Computed values

Q: What does GGA-PBEsol give for the Hg₅Se₂Te₃(100) surface (I-4m2) (slab thickness = 4.5 Å)?
A: The surface energy per unit area is 0.15 J m⁻².

Task: estimate the HSE result for Ni substituting for Mg (site 1 of 2) in clinopyroxene MgGeO3 (C2/c) (1 in 8).
Answer: a 9.622 Å, length of lattice vector b 8.946 Å, cell length c 5.163 Å, mean distance between the dopant and its 6 nearest neighbours 2.084 Å and atomic volume change ΔΩ/Ω0 -0.211 %

Task: estimate the r²SCAN result for L12 VPd₃.
Answer: a 3.876 Å, ρ_calc 10.56 g/cm^3, ⟨dNN⟩ 2.741 Å and minimum distance between any two atoms 2.741 Å

Task: estimate the PBEsol+D3(BJ) result for the InTeS(001) surface (P2₁/c) (slab thickness = 13.2 Å) (remark: doubtful: it includes the strain energy of another functional's geometry).
Answer: surface energy per unit area 0.60 J m⁻²

Q: What does r²SCAN give for La substituting for Sr in SrGeOSe2 (P212121) (1 in 8)?
A: The net spin magnetisation per cell is 1 Bohr magnetons and the highest spin moment of any atom is 0.209 Bohr magnetons.

Task: estimate the r2SCAN+rVV10 result for neutral Co_Ni in IrCoNi₂Al₄ (R-3m) (supercell size: 32 atoms, reference: pure elements).
Answer: ΔEf -0.05 eV

Task: estimate the GGA-PBEsol result for a thin film exposing the (0001) face of Fe₂Al (slab thickness ca. 10 Å, Miller indices {111} in the underlying cubic lattice, Co substitution at the outermost Fe positions).
Answer: work function Φ 4.14 eV

Task: estimate the AM05 result for neutral Al_Hf in Hf₂Cr₃Al (R-3m) (supercell size: 24 atoms, reference: pure elements) (remark: doubtful: it includes the strain energy of another functional's geometry).
Answer: ΔEf 0.60 eV

Q: What does r²SCAN give for the (11-20) surface of CoAs2O6 (P-31m) (9.6 Å film) (remark: not the ground state)?
A: The net magnetization is 0.33 μB/atom.

Q: What does r2SCAN+rVV10 give for Au_Zn (site 2 of 5) in Ca₂NiZn₇ (C222) (1 out of 21) (remark: doubtful)?
A: The N(E) within ~0.4 eV of EF is 0.437 states/eV per atom.

Task: estimate the LDA result for Au substituting for Mg (10-fold site) in BaMg8Al4 (I4/mmm) (1 in 32) (remark: doubtful: it includes the strain energy of another functional's geometry).
Answer: substitution energy E_sub -1.25 eV

Task: estimate the MACE-MPA-0 (machine-learned potential) result for a neutral Te-on-S antisite (site 3 of 6) in MgZn3S3Te (P3m1) (48-atom cell, from the pure elements).
Answer: ΔEf 0.76 eV

Task: estimate the N12 result for In substituting for Ge (site 5 of 8) in Sn3Ge8Si (Pmm2) (1 in 16).
Answer: theoretical E_LUMO − E_HOMO 0.000 eV

Q: What does GGA-PBEsol give for Ag_Co in Co₂FeAl (Fm-3m) (1 out of 16)?
A: The a is 5.669 Å, the mean distance between the dopant and its 8 nearest neighbours is 2.538 Å and the atomic volume change ΔΩ/Ω0 is 2.244 %.

Task: estimate the HSE result for Hf₃Zr₃GaBi₂ (P-62m).
Answer: theoretical band gap 0.00 eV

Task: estimate the rev-vdW-DF2 result for a neutral Se vacancy in BaTeSe2 (C2/c) (32-atom cell, from the pure elements).
Answer: ΔEf 0.89 eV

Task: estimate the r2SCAN+D3(BJ) result for In_Cd (next to 3 S and 1 Se) in Cd₆S₄SeTe (R3) (1 out of 12) (remark: doubtful: the moment doesn't fit the electron count, so bands are partly filled on this k-mesh).
Answer: net spin magnetisation per cell 0.778 Bohr magnetons and highest spin moment of any atom 0.198 Bohr magnetons

Task: estimate the r²SCAN result for N_O (next to 3 Nb) in TaNbO₅ (P2₁/m) (5% N-doped).
Answer: net spin magnetisation per cell 1 Bohr magnetons and highest spin moment of any atom 0.558 Bohr magnetons

Q: What does r2SCAN+SOC give for the Ir₃Zn₇(100) surface (C2/m) (slab thickness = 20.0 Å) (remark: doubtful: it includes the strain energy of another functional's geometry)?
A: The surface energy per unit area is 1.84 J m⁻².

Q: What does r2SCAN+D3(BJ) give for neutral V_I in AgC₄NH₃I (P-1) (supercell of 60 atoms)?
A: The net spin magnetisation per cell is 1 Bohr magnetons and the highest spin moment of any atom is 0.043 Bohr magnetons.

Task: estimate the vdW-DF2 result for Mo_Cr in scheelite-type strontium chromate (1 out of 4) (remark: doubtful: it includes the strain energy of another functional's geometry).
Answer: substitution energy E_sub -1.32 eV

Q: What does PET-OMat-S (machine-learned potential) give for Ir10CoAu (C2/m)?
A: The VRH shear modulus G is 156.8 GPa, the Young's modulus (Voigt–Reuss–Hill average) is 398.2 GPa, the highest Gamma-point phonon wavenumber of the calculated cell is 203.8 cm^-1, the enthalpy of mixing ΔH_mix from the Cmmm end members Ir₅Au and Ir₅Co is 17.60 meV atom⁻¹, the Poisson's ratio (Hill) is 0.270 and the longitudinal sound velocity vl (polycrystalline) is 4.892 km s⁻¹.

Q: What does r2SCAN+rVV10 give for the Ni₃Sn₂Sb₂(010) surface (Cm) (slab thickness = 10.1 Å)?
A: The N(E) within ~0.2 eV of EF is 0.486 states/eV per atom.

Task: estimate the HSE result for Ag_Mg in MgScZnIn (F-43m) (1 out of 8).
Answer: N(E) within ~0.4 eV of EF 0.292 states/eV per atom

Task: estimate the HSE result for La₁₈Ir₃CoNi₂ (P-1).
Answer: theoretical band gap 0.00 eV

Task: estimate the vdW-DF2 result for Ti substituting for Sc in Sc2Pt9Ni (P4/mmm) (1 in 4) (remark: doubtful: it includes the strain energy of another functional's geometry).
Answer: substitution energy E_sub 0.86 eV

Task: estimate the r²SCAN result for Ti6IrPd (Pm-3).
Answer: a 5.018 Å

Task: estimate the rVV10 result for Sn_Zn (8-fold site) in BaMg₆Zn₄ (P-6m2) (1 out of 12).
Answer: N(E) within ~0.4 eV of EF 0.392 states/eV per atom

Q: What does HSE03 give for the Rb₂PbO₃(100) surface (Pnma) (slab thickness = 9.1 Å)?
A: The theoretical band gap is 1.51 eV.

Q: What does r²SCAN give for RuIrNi₂Al₄ (R-3m)?
A: The V/N is 12.6 A^3/atom.

Task: estimate the HSE result for the Ca₃Zn₂As₄(010) surface (C2/m) (slab thickness = 6.2 Å).
Answer: CBM depth below vacuum 3.43 eV

Task: estimate the r²SCAN result for neutral v_V in K₂H₂VOF₅ (C2/c) (supercell of 44 atoms).
Answer: theoretical E_LUMO − E_HOMO 0.524 eV